First-principles data

Within DFT (r2SCAN), orthorhombic In2Cu4CaBa (space group Pmm2, No. 25) is found to have a DOS near EF (about ±0.4 eV) of 0.503 states/eV per atom, a maximum zone-centre vibrational frequency of the computational cell of 206.7 cm^-1 and a ΔE_mix vs. Pmma CaCu2In and Pmma BaCu2In of 41.94 meV atom⁻¹. Within r2SCAN+D3(BJ)-ATM, tetragonal TiZr4WN6 (space group P4mm, No. 99) (lattice fixed to that of HfZr4TiN6) is found to have a DOS near EF (about ±0.4 eV) of 0.434 states/eV per atom. Within DFT (LDA), Sr2CaPt3Si6 (space group C2/m) is found to have a DOS near EF (about ±0.4 eV) of 0.327 states/eV per atom. rhombohedral NbTiHfSe6 (space group R3, No. 146) was studied in rev-vdW-DF2, where its DOS near EF (about ±0.4 eV) equals 0.479 states/eV per atom and its maximum zone-centre vibrational frequency of the computational cell equals 277.3 cm^-1.